Formula, Space group, Case, Functional, Result
orthorhombic PdAl3, Pnma, "germanium dopant on an aluminum site (9-fold site), on 1 of 24 sublattice sites", SOGGA11, "near-Fermi-level density of states (DOS, window half-width ≈ 0.4 eV) 0.260 states/eV per atom"
TiCu2Al, Fm-3m, "W substituting for Cu, 1 in 16", HISS, "near-Fermi-level density of states (DOS, window half-width ≈ 0.4 eV) 0.288 states/eV per atom"
Ca3Ni4Si4N3, I4/mmm, "Al substituting for Si (site 1 of 2), 25% Al", DFT (r2SCAN), "near-Fermi-level density of states (DOS, window half-width ≈ 0.4 eV) 0.258 states/eV per atom"
Hf4MoGe3, I4/mcm, -, DFT (PBEsol), "near-Fermi-level density of states (DOS, window half-width ≈ 0.4 eV) 0.542 states/eV per atom; arithmetic mean of the Voigt and Reuss shear moduli 74.36 GPa; Hill Young's modulus E_H 193.3 GPa; elastic stiffness c11 300.6 GPa; elastic stiffness c12 118.7 GPa; elastic stiffness c13 82.69 GPa"
tetragonal Ir2CoNi, I4/mmm, -, r2SCAN+rVV10, "near-Fermi-level density of states (DOS, window half-width ≈ 0.4 eV) 1.016 states/eV per atom; electron spin polarization in an energy window around E_F 9.54 %; maximum site-projected spin moment 2.153 μB"
tetragonal Ca2Pd7GaP3, I-4m2, "neutral palladium-on-phosphorus antisite (4-fold site), 26-atom supercell", DFT (PBEsol), "near-Fermi-level density of states (DOS, window half-width ≈ 0.4 eV) 0.427 states/eV per atom"
tetragonal Rb2TiF5, P4/mmm, "chlorine dopant on a fluorine site (2-fold site), on 1 of 20 sublattice sites", DFT (r2SCAN), "near-Fermi-level density of states (DOS, window half-width ≈ 0.4 eV) 0.262 states/eV per atom; electron spin polarization in an energy window around E_F 100 %; total spin magnetic moment of the cell 4 μB; maximum site-projected spin moment 0.783 μB"
Ca2Ni4AlSi3, C222, "Sb substituting for Si (4-fold site), 1 in 9", r2SCAN+SOC, "near-Fermi-level density of states (DOS, window half-width ≈ 0.4 eV) 0.575 states/eV per atom"
tetragonal TiWRu3Co3, P4mm, "molybdenum dopant on a titanium site, on 1 of 4 sublattice sites", hybrid DFT (HSE06), "near-Fermi-level density of states (DOS, window half-width ≈ 0.4 eV) 0.566 states/eV per atom"
tetragonal YScAg4, P4/mmm, -, DFT (PBEsol), "near-Fermi-level density of states (DOS, window half-width ≈ 0.4 eV) 0.426 states/eV per atom"
hexagonal Hf6CuGa2, P-62m, "neutral gallium vacancy defect, 27-atom supercell", optB86b-vdW, "near-Fermi-level density of states (DOS, window half-width ≈ 0.4 eV) 0.996 states/eV per atom"
AlB2-type scandium diboride, -, "phosphorus dopant on a boron site, on 1 of 16 sublattice sites", rSCAN, "near-Fermi-level density of states (DOS, window half-width ≈ 0.4 eV) 0.269 states/eV per atom"